Task: estimate the DLPNO-CCSD(T)/CBS//B3LYP-D4 plus ωB97M-V/SMD solvation result for the oxidation of the Ge–Si bond in the SiGe cluster model GeH₂(SiH₃)-SiH₃ by H₂O₂ in aqueous solution (1 extra explicit H2O, 1 M etchant, multistep oxidation) (remark: this method missed its lab check; ωB97M-V's barriers for Ge and SiGe are far above those from measured etch rates).
Answer: Gibbs free energy barrier at 25 °C (largest rise from the reactants or any preceding minimum) 151.7 kJ/mol and log10(k_Eyring/s⁻¹) per bond at 25 °C with 1 mol/L etchant -13.8

Q: What does ωB97M-V/SMD//B3LYP-D4 give for aqueous HO₂⁻ oxidizing the Si-Si bond of the SiGe model cluster Si(OH)₃-Si(GeH₃)₃ (stepwise oxidative pathway, 1 M etchant, 3 added explicit waters) (remark: this method missed its lab check; the change with temperature is unreliable)?
A: The Gibbs free energy barrier at 80 °C (largest rise from the reactants or any preceding minimum) is 42.2 kJ/mol and the log10(k_Eyring/s⁻¹) per bond at 80 °C with 1 mol/L etchant is 6.6.

Task: estimate the transition-state theory on RPBE with PBEsol's prefactor result for a single In adatom at an A step (with a square microfacet) of Ru(0001) (remark: the same calculation in r2SCAN+rVV10 missed its lab check on barriers; only a scale, as the barrier is under 3 kT).
Answer: per-path rate constant for interlayer hopping down the step at 250 °C 9e+10 s⁻¹ and per-path rate constant for interlayer hopping down the step at 400 °C 1.5e+11 s⁻¹

Q: What does r2SCAN give for an In atom (bonded to 6 O; 3.96 Å from the defect) at interstitial H (charge +1; as a hydroxyl; nearest metals In at 2.6 Å, In at 2.7 Å, In at 2.7 Å, Zn at 2.9 Å and Ga at 2.9 Å) in amorphous In-Ga-Zn-O (In:Ga:Zn = 5:1:6) (remark: not checked against measurements; a learned potential made the glass; includes a lasting rearrangement of the glass; without the cell's charged background, about 0.2 eV higher per unit of positive charge; with the core hole its sign may differ)?
A: The initial-state chemical shift of the In 1s binding energy from its mean in the defect-free film is 0.06 eV and the initial-state ΔBE(In 1s) vs. the same atom without the defect is 0.01 eV.

Task: estimate the rev-vdW-DF2 result for the dissociation of adsorbed Zn(C₂H₅)₂ into adsorbed Zn(C₂H₅) and adsorbed C₂H₅ on Ir(111) bearing 3.1 acetylacetonate ligands per nm² (1.61 nm² cell, acac: acetylacetonate) (remark: this method missed its lab check on clean surfaces' barriers; it may split as it lands; the layer has a lower arrangement that the search missed; the layer rearranges into a higher form than its reference, and a lower one may exist; the search may have missed a lower arrangement of the layer; getting through the layer probably has a higher barrier).
Answer: forward activation barrier from the adsorbed reactant 0.51 eV

Task: estimate the r2SCAN ΔSCF on r2SCAN+rVV10 geometries result for an N atom (bonded to 2 C and Hf, and to Hf of the surface; N-C 1.47 Å, N-Hf 2.29 Å, N-surface Hf 2.22 Å) of intact adsorbed HfCp(NMe2)3 on pristine monoclinic HfO₂(001) (0.95 nm⁻² coverage) (remark: not checked against measurements; the surface is metastable, as it has a lower form; partly dissociated, with a bond stretched by over 18%; a bond of the surface opens).
Answer: N 1s binding-energy shift relative to gas-phase HfCp(NMe2)3 (N bonded to 2 C and Hf), averaged over 3 atoms of this kind 0.32 eV, initial-state part of the N 1s shift relative to N bonded to 2 C and Hf in gaseous HfCp(NMe2)3, a mean over 3 such atoms 1.38 eV and ΔE_FS, final-state part of the N 1s CLS referenced to N bound to 2 C and Hf in gaseous CpHf(NMe2)3, mean of 3 such atoms -1.06 eV

Q: What does r2SCAN+rVV10 give for the etch step (*Ge)(*Si)(*SiH)GeF + HF(g) → (*Si)(*SiH)GeF2 + *GeH (HF breaking the Ge-Ge back bond) on hydrogen-passivated Si₀.₅Ge₀.₅(100)-2×1 surface with a single H bonded to every dimer atom (initial d(Ge–F) = 1.77 Å, d(Ge–Si) = 2.40 and 2.47 Å, d(Ge–Ge) = 2.44 Å at the reacting Ge, cleaved bond 2.44 Å, cell area 1.22 nm²) (remark: one random arrangement of the alloy)?
A: The zero-point vibrational energy (ZPVE) correction to the barrier height from the adsorbed state is -0.14 eV, the ZPE(TS) − ZPE(separated reactants) is -0.07 eV, the ΔZPE_ads (before reaction) is 0.08 eV and the vibrational zero-point correction to the product energy with respect to the infinitely separated reactants is 0.01 eV.

Task: estimate the RPBE//r2SCAN+rVV10 result for a neutral Si atom on P's site in clean InP(110) (1.47 nm² cell) (remark: r2SCAN+rVV10 missed its lab check).
Answer: E_seg(6→surface), negative = favourable -0.21 eV, 6th-to-2nd-layer segregation energy, negative when segregation is favoured -0.06 eV, segregation energy from the 6th to the 3rd atomic layer, negative if favorable 0.02 eV and layer-6-to-layer-4 segregation energy, negative values favour segregation -0.02 eV

Task: estimate the r2SCAN on HSE06 geometries result for the complex formed by a Cl dopant on a C site and a vanadium dopant on a Si site in 4H-SiC (4H polytype, charge +3, spin 1/2, on the quasi-cubic site of C and the quasi-cubic site of Si, about Cs symmetry, nucleus: Si with 4 C at 1.87 to 1.90 Å, 3.21 Å from the atom with the most spin, mean of 2 alike).
Answer: spin density integrated over the atom's Voronoi cell 0.003 electrons

Task: estimate the DD-PBE0 on HSE06 geometries result for the Ge–vacancy pair in C (No. 227) (charge -1, spin 1/2, about C2h symmetry, nucleus: C with 4 C at 1.53 to 1.56 Å, 1.53 Å from the atom with the most spin, mean of 4 alike).
Answer: ¹³C Fermi contact term a -6.30 MHz, dipolar part of the ¹³C hyperfine interaction, (A∥ − A_iso)/2 0.53 MHz and spin density integrated over the atom's Voronoi cell -0.001 electrons

Q: What does HSE06 ΔSCF on r2SCAN geometries give for an O atom (of a hydroxyl; neighbours Ga at 1.84 Å (which has 5 O), Zn at 1.93 Å (4 O); H at 0.993 Å; 0.99 Å from the defect) at interstitial H (charge +1; as a hydroxyl; nearest metals Zn at 2.5 Å, Ga at 2.5 Å, Ga at 2.6 Å, Zn at 2.6 Å and Ga at 2.7 Å) in amorphous In-Ga-Zn oxide (In:Ga:Zn = 1:4:1) (remark: a learned potential made the glass; without the cell's charged background, about 0.2 eV higher per unit of positive charge)?
A: The O 1s XPS binding energy shift vs. the mean over O atoms in the defect-free film is 0.77 eV.

Task: estimate the rev-vdW-DF2 result for the Al(CH₃)₂Cl* → Al(CH₃)₂* + Cl* step on a θ-CuAl₂(101) slab with mixed Al/Cu termination.
Answer: d_TS(Al-Cl), breaking bond 3.29 Å, absolute value of the transition-state imaginary frequency, frozen slab 51 1/cm, net charge on the adsorbate at the saddle point (Bader partitioning) -0.24 e and E_ZPE(TS) − E_ZPE(IS) -0.02 eV